Computed values

When the reaction NbCl5* → NbCl4* + Cl* on Si-terminated NbSi2(10-12) precovered with 6.5 CH3 per nm² (1.53 nm² cell) is calculated with r²SCAN+rVV10//rev-vdW-DF2 (remark: the same calculation in rev-vdW-DF2 missed its lab check on clean surfaces' barriers; the surface itself rearranges; the layer rearranges into a higher form than its reference, and a lower one may exist; may include a further rebuilding of the surface; getting through the layer probably has a higher barrier; it binds differently on the clean surface), the ΔΔE_TS (covered − clean, each vs. gas phase) is 2.63 eV.

We ran rev-vdW-DF2 on H<sub>2</sub>O<sub>2</sub>* dissociation to OOH* + H* on O/Rh(111) with 11.9 O atoms/nm² (A = 1.01 nm²) (remark: this method missed its lab check on clean surfaces' barriers; the clean surface's value is doubtful) and found that its ΔΔE_TS (covered − clean, each vs. gas phase) is 0.66 eV.

We ran optB88-vdW//rev-vdW-DF2 on the reaction SiHCl3* → SiHCl2* + Cl* on Co/Si-terminated CoSi(100) precovered with 1.9 (EtCp) per nm² (1.56 nm² cell) (remark: the same calculation in rev-vdW-DF2 missed its lab check on clean surfaces' barriers; DFT didn't follow the whole path; it binds differently on the clean surface; the clean surface's cell may differ in width) and found that its ΔΔE_TS (covered − clean, each vs. gas phase) is 0.49 eV.

When the reaction Ir(EtCp)(CO)2* → Ir(EtCp)(CO)* + CO* on Ir(111) precovered with 7.4 O per nm² (A = 1.61 nm²) is calculated with r²SCAN+rVV10//rev-vdW-DF2 (remark: the same calculation in rev-vdW-DF2 missed its lab check on clean surfaces' barriers; the saddle has no imaginary mode on a rigid slab; it binds differently on the clean surface), the ΔΔE_TS (covered − clean, each vs. gas phase) is 1.94 eV.

When the reaction Al(CH3)* → Al* + CH3* on Al-terminated Al3Ta(110) precovered with 9.3 C per nm² (A = 1.4 nm²) is calculated with optB88-vdW//rev-vdW-DF2 (remark: the same calculation in rev-vdW-DF2 missed its lab check on clean surfaces' barriers; the layer has a lower arrangement that the search missed; the surface itself rearranges; counts from the reactant's rearranged layer; the top may be too high, as its layer is in a higher form than the reactant's; the search may have missed a lower arrangement of the layer; may include a further rebuilding of the surface; it binds differently on the clean surface), the ΔΔE_TS (covered − clean, each vs. gas phase) is -1.24 eV.

We ran RPBE//rev-vdW-DF2 on the reaction MoH2Cp2* → MoH2(Cp)* + (Cp)* on Mo(110) precovered with 11.4 O per nm² (1.75 nm² cell) (remark: the layer has a lower arrangement that the search missed; the barrier may be far too high, as the path may not begin at the reactant's lowest pose; the saddle has no imaginary mode on a rigid slab; the layer rearranges into a higher form than its reference, and a lower one may exist; the clean surface was searched harder than the layer) and found that its ΔΔE_TS (covered − clean, each vs. gas phase) is 3.26 eV.

We ran r²SCAN+rVV10//rev-vdW-DF2 on H* elimination from adsorbed Ni(iPr-amd)2 to give Ni(CH<sub>3</sub>CH(CH<sub>2</sub>)NC(CH<sub>3</sub>)NCH(CH<sub>3</sub>)CH<sub>3</sub>)(iPr-amd)* on Al/Ni-terminated NiAl(110) precovered with 1.8 CH<sub>3</sub>CH(CH<sub>2</sub>)CH<sub>3</sub>/nm² (1.64 nm² cell, iPr-amd: N,N'-diisopropylacetamidinate) (remark: the same calculation in rev-vdW-DF2 missed its lab check on clean surfaces' barriers; the clean surface was searched harder than the layer; it binds differently on the clean surface) and found that its ΔΔE_TS (covered − clean, each vs. gas phase) is 0.64 eV.

We ran RPBE//rev-vdW-DF2 on the reaction Ru(Me-amd)2(CO)2* + H* → Ru(Me-amd)(CO)2* + HMe-amd* on Ru(0001) precovered with 10.1 H per nm² (1.59 nm² cell, HMe-amd: N,N'-dimethylacetamidine, Me-amd: N,N'-dimethylacetamidinate) (remark: the search may have missed a lower arrangement of the layer; the clean surface's value is doubtful; the barrier may be too low, as DFT didn't follow the whole path; the clean surface was searched harder than the layer; the clean surface's cell may differ in width) and found that its ΔΔE_TS (covered − clean, each vs. gas phase) is 1.16 eV.

We ran optB88-vdW//rev-vdW-DF2 on the reaction Co(Me-amd)2* → Co(CH3NC(CH2)NCH3)(Me-amd)* + H* on Si-terminated CoSi2(111) precovered with 16.1 Si per nm² (1.49 nm² cell, Me-amd: N,N'-dimethylacetamidinate) (remark: the same calculation in rev-vdW-DF2 missed its lab check on clean surfaces' barriers; the clean surface was searched harder than the layer) and found that its ΔΔE_TS (covered − clean, each vs. gas phase) is 0.74 eV.

When the reaction SiHCl3* → SiHCl2* + Cl* on Si-terminated C54-TiSi2(111) precovered with 3.9 (Cp) per nm² (A = 1.82 nm²) is calculated with r²SCAN+rVV10//rev-vdW-DF2 (remark: the same calculation in rev-vdW-DF2 missed its lab check on clean surfaces' barriers; the layer has a lower arrangement that the search missed; the clean surface's cell may differ in width), the ΔΔE_TS (covered − clean, each vs. gas phase) is 1.20 eV.

When AlH(CH<sub>3</sub>)<sub>2</sub>* → Al(CH<sub>3</sub>)<sub>2</sub>* + H* on Cl-precovered Al/Sc-terminated Al<sub>3</sub>Sc(111) (8.6 Cl/nm²) (A = 1.16 nm²) is calculated with r²SCAN+rVV10//rev-vdW-DF2 (remark: the same calculation in rev-vdW-DF2 missed its lab check on clean surfaces' barriers; the saddle has no imaginary mode on a rigid slab; the layer rearranges into a higher form than its reference, and a lower one may exist; it binds differently on the clean surface), the ΔΔE_TS (covered − clean, each vs. gas phase) is 0.44 eV.

We ran rev-vdW-DF2 on the reaction C2H2* → 2 CH* on Al-terminated θ-CuAl2(001) precovered with 5.5 N per nm² (A = 1.46 nm²) (remark: this method missed its lab check on clean surfaces' barriers; the barrier may be too high, as the path starts above the reactants' lowest state; the surface itself rearranges; the layer rearranges into a higher form than its reference, and a lower one may exist) and found that its ΔΔE_TS (covered − clean, each vs. gas phase) is -0.15 eV.

We ran r²SCAN+rVV10//rev-vdW-DF2 on the reaction Ni(CH2CHCH2)(Cp)* → Ni(cyclo[CCHCHCHCH])(CH2CHCH2)* + H* on Ni/Si-terminated NiSi(111) precovered with 3.5 CH3 per nm² (A = 1.16 nm²) (remark: the same calculation in rev-vdW-DF2 missed its lab check on clean surfaces' barriers; the barrier may be far too high, as the path may not begin at the reactant's lowest pose; the layer rearranges into a higher form than its reference, and a lower one may exist; it binds differently on the clean surface) and found that its ΔΔE_TS (covered − clean, each vs. gas phase) is 0.92 eV.

When the reaction SiH3N(CH3)2* → N(CH3)2* + SiH3* on Si-terminated tetragonal MoSi2(112) precovered with 2.4 (CH3)3CN per nm² (1.65 nm² cell) is calculated with r²SCAN+rVV10//rev-vdW-DF2 (remark: the same calculation in rev-vdW-DF2 missed its lab check on clean surfaces' barriers; DFT didn't follow the whole path; it binds differently on the clean surface; the clean surface's cell may differ in width), the ΔΔE_TS (covered − clean, each vs. gas phase) is 1.62 eV.

When the reaction Ni(CH<sub>2</sub>CHCH<sub>2</sub>)<sub>2</sub>* → Ni(CH<sub>2</sub>CHCH<sub>2</sub>)(CH<sub>2</sub>CHCH)* + H* on Ni-terminated δ-Ni<sub>2</sub>Si(100) (axes b < a < c) precovered with 5.7 Cl per nm² (A = 1.05 nm²) is calculated with r²SCAN+rVV10//rev-vdW-DF2 (remark: the same calculation in rev-vdW-DF2 missed its lab check on clean surfaces' barriers; it binds differently on the clean surface), the ΔΔE_TS (covered − clean, each vs. gas phase) is 1.65 eV.

We ran optB88-vdW//rev-vdW-DF2 on HI* → H* + I*, IrAl(110), Al/Ir-terminated, 4.9 I·nm⁻² pre-adsorbed (A = 1.02 nm²) (remark: the same calculation in rev-vdW-DF2 missed its lab check on clean surfaces' barriers; the clean surface's value is doubtful) and found that its ΔΔE_TS (covered − clean, each vs. gas phase) is 0.16 eV.

When the reaction H2* → 2 H* on Al-terminated γ-TiAl(110) precovered with 7.3 I per nm² (A = 1.37 nm²) is calculated with r²SCAN+rVV10//rev-vdW-DF2 (remark: the same calculation in rev-vdW-DF2 missed its lab check on clean surfaces' barriers; the surface itself rearranges; counts from the reactant's rearranged layer; the search may have missed a lower arrangement of the layer; may include a further rebuilding of the surface; the saddle is mainly another motion than the bond's breaking; the slab's lower magnetic state isn't used; it binds differently on the clean surface), the ΔΔE_TS (covered − clean, each vs. gas phase) is -0.08 eV.

We ran r²SCAN+rVV10//rev-vdW-DF2 on SiH<sub>3</sub>N(CH<sub>3</sub>)<sub>2</sub>* dissociating into N(CH<sub>3</sub>)<sub>2</sub>* and SiH<sub>3</sub>* on Si-terminated RhSi (MnP type) (011) (indexed with b < a < c) precovered with 12.6 Si per square nanometre (A = 1.58 nm²) (remark: the same calculation in rev-vdW-DF2 missed its lab check on clean surfaces' barriers; the surface itself rearranges; the search may have missed a lower arrangement of the layer; DFT didn't follow the whole path; it binds differently on the clean surface) and found that its ΔΔE_TS (covered − clean, each vs. gas phase) is 0.72 eV.

When the splitting of Al(C<sub>2</sub>H<sub>5</sub>)<sub>3</sub>* into Al(C<sub>2</sub>H<sub>5</sub>)<sub>2</sub>* and C<sub>2</sub>H<sub>5</sub>* on the aluminum-terminated (100) face of RuAl already carrying 11.2 adsorbed fluorine atoms per square nanometer (A = 1.07 nm²) is calculated with r²SCAN+rVV10//rev-vdW-DF2 (remark: the same calculation in rev-vdW-DF2 missed its lab check on clean surfaces' barriers; the layer rearranges into a higher form than its reference, and a lower one may exist; it binds differently on the clean surface), the ΔΔE_TS (covered − clean, each vs. gas phase) is -0.50 eV.

When the SiH<sub>3</sub>N(CH<sub>3</sub>)<sub>2</sub>* → N(CH<sub>3</sub>)<sub>2</sub>* + SiH<sub>3</sub>* step on Si-terminated TaSi<sub>2</sub>(10-12) already holding 7.9 CH<sub>3</sub>O* per nm² (A = 1.53 nm²) is calculated with r²SCAN+rVV10//rev-vdW-DF2 (remark: the same calculation in rev-vdW-DF2 missed its lab check on clean surfaces' barriers; the layer has a lower arrangement that the search missed; the surface itself rearranges; counts from the reactant's rearranged layer; the top may be too high, as its layer is in a higher form than the reactant's; the search may have missed a lower arrangement of the layer; may include a further rebuilding of the surface; only an estimate, as no saddle converged; it binds differently on the clean surface), the ΔΔE_TS (covered − clean, each vs. gas phase) is 2.19 eV.

When Ti(CH<sub>3</sub>)Cl<sub>3</sub>* → Ti(CH<sub>2</sub>)Cl<sub>3</sub>* + H* on Al-terminated Al<sub>3</sub>Ti(110) with 17.1 Al/nm² preadsorbed (A = 1.4 nm²) is calculated with r²SCAN+rVV10//rev-vdW-DF2 (remark: the same calculation in rev-vdW-DF2 missed its lab check on clean surfaces' barriers; the clean surface was searched harder than the layer; DFT didn't follow the whole path), the ΔΔE_TS (covered − clean, each vs. gas phase) is 0.72 eV.

When Ni(CH<sub>2</sub>CHCH<sub>2</sub>)<sub>2</sub>* dissociation to Ni(CH<sub>2</sub>CHCH<sub>2</sub>)(CH<sub>2</sub>CHCH)* + H* on the (111) face of Si-terminated NiSi<sub>2</sub> carrying 5.2 CH<sub>2</sub>CHCH<sub>2</sub> per nm² (A = 1.15 nm²) is calculated with rev-vdW-DF2 (remark: this method missed its lab check on clean surfaces' barriers; the layer has a lower arrangement that the search missed; the layer rearranges into a higher form than its reference, and a lower one may exist; the search may have missed a lower arrangement of the layer; it binds differently on the clean surface), the ΔΔE_TS (covered − clean, each vs. gas phase) is 2.77 eV.

We ran RPBE//rev-vdW-DF2 on the decomposition of HCO* to CH* + O* over silicon-terminated Mo<sub>3</sub>Si(110) with preadsorbed carbon (11.1 atoms/nm²) (A = 1.35 nm²) (remark: the layer has a lower arrangement that the search missed; the surface itself rearranges; counts from the reactant's rearranged layer; may include a further rebuilding of the surface) and found that its ΔΔE_TS (covered − clean, each vs. gas phase) is -0.18 eV.